First-principles data

formula	space group	case	theory	remark	result
PtTaS2Se2	Cm, No. 8	free-standing 2D crystal, 4 ML	HSE06+D3(BJ)	-	density of states within about 0.2 eV of the Fermi level 0.485 states/eV per atom
In5Ti2Zr(100) surface	I4/mmm, No. 139	10.6 Å thick film	HSE	-	density of states within about 0.2 eV of the Fermi level 0.558 states/eV per atom
BiAgSTe	P4/nmm, No. 129	-	HSE	-	density of states within about 0.2 eV of the Fermi level 0.076 states/eV per atom
Al2NbTa2	-	slab cut parallel to the (100) plane, ca. 14 Å thick, in the ordered crystal's own setting	optB88-vdW	-	density of states within about 0.2 eV of the Fermi level 0.629 states/eV per atom
AlPtFeHf(110) surface	F-43m, No. 216	10.9 Å thick film	r²SCAN	-	density of states within about 0.2 eV of the Fermi level 0.615 states/eV per atom; spin polarisation near the Fermi level -16.55 %; largest spin moment on one atom 2.688 μB
ScMg4Se5(110) surface	I4/mmm, No. 139	10.8 Å thick film	HSE	-	density of states within about 0.2 eV of the Fermi level 0.275 states/eV per atom
LiMgPdSn-type SnCoFeTi	-	-	GGA-PBEsol	-	density of states within about 0.2 eV of the Fermi level 0.532 states/eV per atom; mean Fermi velocity 2.367 10⁵ m/s; spin polarisation near the Fermi level 88.57 %; shear modulus (Hill average) 75.66 GPa; Young's modulus (Hill average) 200.9 GPa; elastic constant C11 262.0 GPa
IrZrSi	-	slab cut parallel to the (100) plane, ≈13 Å thick, Si → Pb substitution at the outermost Si sites	optB88-vdW	-	density of states within about 0.2 eV of the Fermi level 0.750 states/eV per atom
Ga3RhIr2Zr3(10-10) surface	P-62m, No. 189	12.4 Å thick film	HSE	-	density of states within about 0.2 eV of the Fermi level 0.432 states/eV per atom
Sc2InSe	P63/mmc	(11-20) surface, 9.1 Å film	r2SCAN+SOC	-	density of states within about 0.2 eV of the Fermi level 0.729 states/eV per atom
Al3AuY3Ge2	P-62m, No. 189	-	r²SCAN	-	density of states within about 0.2 eV of the Fermi level 0.462 states/eV per atom
AlPdCoSc(110) surface	F-43m, No. 216	8.7 Å thick film	r²SCAN	-	density of states within about 0.2 eV of the Fermi level 0.466 states/eV per atom; spin polarisation near the Fermi level 10.14 %; largest spin moment on one atom 1.370 μB
Co4ZrHf5(110) surface	P4/mmm, No. 123	8.9 Å thick film	r²SCAN	-	density of states within about 0.2 eV of the Fermi level 0.710 states/eV per atom; largest spin moment on one atom 1.380 μB
Zr2Si (dizirconium silicide)	P-62m, No. 189	(10-10) slab, 12.7 Å thick film	HSE	-	density of states within about 0.2 eV of the Fermi level 0.582 states/eV per atom
InTi2(010) surface	Cmcm, No. 63	14.4 Å thick film	MS-PBEl	-	density of states within about 0.2 eV of the Fermi level 1.183 states/eV per atom
HfTi2Al2	-	(100) film, about 7 Å thick (on the ordered crystal's own axes)	HSE	-	density of states within about 0.2 eV of the Fermi level 0.645 states/eV per atom
Cu2RhBa	-	slab cut parallel to the (11-20) plane, thickness ≈ 8 Å, indices referred to the ordered cell, Ni substituted for the outermost Cu	LDA	-	density of states within about 0.2 eV of the Fermi level 1.227 states/eV per atom; spin polarisation near the Fermi level -11.48 %; largest spin moment on one atom 0.110 μB
TiTe4	-	slab cut parallel to the (110) plane, ≈14 Å thick, Te → Se substitution at the outermost Te sites	GGA-PBEsol	-	density of states within about 0.2 eV of the Fermi level 0.333 states/eV per atom
Al2Ni2Y(100) surface	I4/mmm, No. 139	3.9 Å thick film	LDA	-	density of states within about 0.2 eV of the Fermi level 1.100 states/eV per atom
NiIr2(001) surface	I4/mmm, No. 139	10.8 Å thick film	mBEEF	-	density of states within about 0.2 eV of the Fermi level 1.415 states/eV per atom
Au2Ni(110) surface	I4/mmm, No. 139	6.0 Å thick film	r²SCAN	doubtful	density of states within about 0.2 eV of the Fermi level 1.297 states/eV per atom
Co2AgCu	I4/mmm	-	r²SCAN	-	density of states within about 0.2 eV of the Fermi level 0.450 states/eV per atom; mean Fermi velocity 5.263 10⁵ m/s; spin polarisation near the Fermi level -41.12 %; largest spin moment on one atom 2.031 μB
MgSc5Ir4	P4/mmm	(110) surface, 8.9 Å film	r2SCAN+SOC	-	density of states within about 0.2 eV of the Fermi level 0.680 states/eV per atom
RuLiO3(001) surface	Pnma, No. 62	10.0 Å thick film	BEEF-vdW	-	density of states within about 0.2 eV of the Fermi level 0.500 states/eV per atom